Simulation summary

[r2SCAN+rVV10] AuFe4Nb [F-43m]: heat of formation = -0.03 eV/atom